DFT results

| formula | case | theory | remark | result |
|---|---|---|---|---|
| gas-phase reaction NH3 + Si(OCH3)(OSiH3)3 → CH3OH + Si(NH2)(OSiH3)3 | second reactant: a molecular model of a methoxy group; surface modeled: silica | PBE0-D3(BJ)//ωB97X-D3(BJ) | not checked against measurements | enthalpy change of the reaction at 298 K 44.8 kJ mol⁻¹ |
| gas-phase formation of AlH(SiCl₃)(CH₃) and CH₄ from AlH(CH₃)₂ and SiHCl₃ by silylation | - | PW6B95-D3(BJ)//ωB97X-D3(BJ) | not checked against measurements | enthalpy change of the reaction at 298 K -17.3 kJ mol⁻¹ |
| gas-phase reaction MoCp2H2 + H2 → MoCpH3 + CpH | - | r2SCAN-D4//PBE0-D3(BJ) | not checked against measurements; a ground state's spin is unsure | reaction enthalpy ΔH_r at T = 298 K 315.4 kJ mol⁻¹ |
| the gas-phase reaction Rh(hfac)3 + NH3 → Rh(NH2)(hfac)2 + Hhfac | hfac: hexafluoroacetylacetonato | r2SCAN-D4//PBE0-D3(BJ) | not checked against measurements | reaction enthalpy ΔH_r at T = 298 K 161.4 kJ mol⁻¹ |
| the gas-phase protolysis NbCl5 + HI → NbCl4I + HCl | - | CCSD(T)//ωB97X-D3(BJ) | the same calculation in ωB97M-V missed its lab check on transition metals' reaction enthalpies | enthalpy change of the reaction at 298 K -0.4 kJ mol⁻¹ |
| the gas-phase ligand exchange PtCl2(CO)2 + SiH2I2 → PtClI(CO)2 + SiH2ClI | - | CCSD(T)//ωB97X-D3(BJ) | not checked against measurements | enthalpy change of the reaction at 298 K -54.4 kJ mol⁻¹ |
| bimolecular gas-phase exchange MoBr₄ + Al(CH₃)₂Cl → MoBr₃Cl + Al(CH₃)₂Br | - | r2SCAN-D4//ωB97X-D3(BJ) | not checked against measurements | enthalpy change of the reaction at 298 K 8.0 kJ mol⁻¹ |
| protolytic cleavage of a ligand from ScCl₃ by (CH₃)₂NNH₂ yielding Sc(CH₃N(CH₃)NH)Cl₂ and HCl in the gas phase | - | CCSD(T)//ωB97X-D3(BJ) | the same calculation in ωB97M-V missed its lab check on transition metals' reaction enthalpies | enthalpy change of the reaction at 298 K 1.1 kJ mol⁻¹ |
| the gas-phase reaction WO2F2 → WOF2 + O | - | RPBE//PBE0-D3(BJ) | not checked against measurements | reaction enthalpy Δ_rH at T = 298 K 698.4 kJ mol⁻¹ |
| gas-phase reaction SiF3(OiPr) → SiF3(OH) + propene | - | ωB97M(2)//PBE0-D3(BJ) | not checked against measurements | reaction enthalpy ΔH_r at T = 298 K 65.0 kJ mol⁻¹ |
| gas-phase reaction Al(CH3CH(CH2)CH3)3 → AlH(CH3CH(CH2)CH3)2 + CH3C(CH2)CH3 | - | r2SCAN+rVV10//PBE0-D3(BJ) | the same calculation in ωB97M-V missed its lab check | reaction enthalpy Δ_rH at T = 298 K 109.2 kJ mol⁻¹ |
| bimolecular gas-phase exchange SiCl₄ + SiH₂I₂ → SiCl₃I + SiH₂ClI | - | ωB97M-V//ωB97X-D3(BJ) | not checked against measurements | enthalpy change of the reaction at 298 K 6.4 kJ mol⁻¹; ΔG of reaction at 100 °C and 1 bar -0.6 kJ mol⁻¹; ΔG of reaction at 200 °C and 1 bar -2.4 kJ mol⁻¹; ΔG of reaction at 300 °C and 1 bar -4.3 kJ mol⁻¹; ΔG of reaction at 400 °C and 1 bar -6.1 kJ mol⁻¹ |
| gas-phase formation of Zr(SiCl₃)Cl₃ and HCl from ZrCl₄ and SiHCl₃ by silylation | - | ωB97M-V//ωB97X-D3(BJ) | not checked against measurements | enthalpy change of the reaction at 298 K 188.3 kJ mol⁻¹; ΔG of reaction at 100 °C and 1 bar 189.9 kJ mol⁻¹; ΔG of reaction at 200 °C and 1 bar 191.1 kJ mol⁻¹; ΔG of reaction at 300 °C and 1 bar 192.4 kJ mol⁻¹; ΔG of reaction at 400 °C and 1 bar 193.7 kJ mol⁻¹ |
| gas-phase reaction Ti(N(CH3)2)2Cl2 → Ti(N(CH3)2)2Cl + Cl | - | ωB97M-V//PBE0-D3(BJ) | not checked against measurements | reaction enthalpy Δ_rH at T = 298 K 425.8 kJ mol⁻¹ |
| gas-phase reaction SEt2 → SHEt + C2H4 | - | PBE0-D3(BJ) | not checked against measurements | reaction enthalpy ΔH_r at T = 298 K 106.6 kJ mol⁻¹; ΔS_rxn at 298 K and 1 bar 165 J/(mol K) |
| gas-phase reaction CH2CHCHCCCH2 → CH2CCCHCCH + H2 | - | RPBE//PBE0-D3(BJ) | not checked against measurements | reaction enthalpy Δ_rH at T = 298 K 175.7 kJ mol⁻¹ |
| the gas-phase reaction CH3C(CH2)OH → CH2CCH2 + H2O | - | CCSD(T)//PBE0-D3(BJ) | not checked against measurements | reaction enthalpy Δ_rH at T = 298 K 116.0 kJ mol⁻¹ |
| the gas-phase ligand exchange Rh(CH2CHCH2)3 + AlI3 → Rh(CH2CHCH2)2I + Al(CH2CHCH2)I2 | - | ωB97M-V//ωB97X-D3(BJ) | not checked against measurements | enthalpy change of the reaction at 298 K 39.6 kJ mol⁻¹; ΔG of reaction at 100 °C and 1 bar 26.0 kJ mol⁻¹; ΔG of reaction at 200 °C and 1 bar 23.0 kJ mol⁻¹; ΔG of reaction at 300 °C and 1 bar 20.1 kJ mol⁻¹; ΔG of reaction at 400 °C and 1 bar 17.3 kJ mol⁻¹ |
| gas-phase reaction RhCp(CO)2 → Rh(CO)2 + Cp | - | ωB97M-V//PBE0-D3(BJ) | not checked against measurements; unsure, as CCSD(T) disagrees | reaction enthalpy Δ_rH at T = 298 K 368.8 kJ mol⁻¹ |
| gas-phase reaction Sn(iPr)4 → SnH(iPr)3 + propene | - | PBE0-D3(BJ) | not checked against measurements | reaction enthalpy ΔH_r at T = 298 K 101.0 kJ mol⁻¹; ΔS_rxn at 298 K and 1 bar 185 J/(mol K) |
| gas-phase reaction InEt3 + NH3 → InEt2(NH2) + C2H6 | - | r2SCAN-D4//PBE0-D3(BJ) | not checked against measurements | reaction enthalpy ΔH_r at T = 298 K -59.3 kJ mol⁻¹ |
| protonolysis reaction CrO₂Cl₂(g) + HCOOH(g) → CrO₂(HCOO)Cl(g) + HCl(g) | - | ωB97M-V//ωB97X-D3(BJ) | this method missed its lab check on transition metals' reaction enthalpies | enthalpy change of the reaction at 298 K 34.3 kJ mol⁻¹; ΔG of reaction at 100 °C and 1 bar 38.7 kJ mol⁻¹; ΔG of reaction at 200 °C and 1 bar 40.1 kJ mol⁻¹; ΔG of reaction at 300 °C and 1 bar 41.3 kJ mol⁻¹; ΔG of reaction at 400 °C and 1 bar 42.5 kJ mol⁻¹ |
| gas-phase oxidative addition Ir(EtCp) + H2O → IrH(EtCp)(OH) | - | ωB97M-V//ωB97X-D3(BJ) | this method missed its lab check on transition metals' reaction enthalpies; strong spin-orbit coupling is left out | enthalpy change of the reaction at 298 K -270.6 kJ mol⁻¹; ΔG of reaction at 100 °C and 1 bar -204.7 kJ mol⁻¹; ΔG of reaction at 200 °C and 1 bar -186.8 kJ mol⁻¹; ΔG of reaction at 300 °C and 1 bar -168.9 kJ mol⁻¹; ΔG of reaction at 400 °C and 1 bar -151.1 kJ mol⁻¹ |
| gas-phase reaction TaCl5 + H2O → TaCl4(OH) + HCl | - | ωB97M(2)//PBE0-D3(BJ) | not checked against measurements | reaction enthalpy ΔH_r at T = 298 K -7.9 kJ mol⁻¹ |
| gas-phase reaction OCHNCO → NHCO + CO | - | ωB97M(2)//PBE0-D3(BJ) | not checked against measurements | reaction enthalpy Δ_rH at T = 298 K -7.7 kJ mol⁻¹ |
| gas-phase reaction Ge(hmds)2 + H2O → Ge(hmds)(OH) + SiMe3(NHSiMe3) | hmds: bis(trimethylsilyl)amido | PBE0-D3(BJ) | not checked against measurements | reaction enthalpy ΔH_r at T = 298 K -38.1 kJ mol⁻¹; ΔS_rxn at 298 K and 1 bar 76 J/(mol K) |
| gas-phase formation of RuO(SiH₃)F₃ and HF from RuOF₄ and SiH₄ by silylation | - | CCSD(T)//ωB97X-D3(BJ) | not checked against measurements; a species has a lower, rearranged form | enthalpy change of the reaction at 298 K -116.6 kJ mol⁻¹ |
| gas-phase reaction NbBr5 + H2O → NbBr4(OH) + HBr | - | ωB97M(2)//PBE0-D3(BJ) | not checked against measurements | reaction enthalpy ΔH_r at T = 298 K 8.0 kJ mol⁻¹ |
| gas-phase reaction CH3NCHC(CH2)OH → CH3NCHCCH + H2O | - | r2SCAN-D4//PBE0-D3(BJ) | not checked against measurements | reaction enthalpy Δ_rH at T = 298 K 174.2 kJ mol⁻¹ |
| the gas-phase reaction Ru(C2H5)Cp(CO)2 + cyclo[OSiH2OSiH2] → Ru(OSiH2OSiH2CH2CH3)Cp(CO)2 | second reactant: a molecular model of a siloxane ring of two Si; surface modeled: silica | ωB97M-V//ωB97X-D3(BJ) | not checked against measurements | enthalpy change of the reaction at 298 K -39.0 kJ mol⁻¹; ΔG of reaction at 100 °C and 1 bar 16.9 kJ mol⁻¹; ΔG of reaction at 200 °C and 1 bar 33.4 kJ mol⁻¹; ΔG of reaction at 300 °C and 1 bar 50.0 kJ mol⁻¹; ΔG of reaction at 400 °C and 1 bar 66.6 kJ mol⁻¹ |
| the gas-phase reaction CH3CH(OH)CH2NCH2 → CH2CHCH2NCH2 + H2O | - | ωB97M-V//PBE0-D3(BJ) | not checked against measurements | reaction enthalpy Δ_rH at T = 298 K 70.4 kJ mol⁻¹ |
| gas-phase reaction SiI3OCH(CH2N(CH3)2)(CH3) → SiI3OCH(CH2NCH3)(CH3) + CH3 | - | optB88-vdW//PBE0-D3(BJ) | not checked against measurements; a species has a lower, rearranged form | reaction enthalpy Δ_rH at T = 298 K 274.9 kJ mol⁻¹ |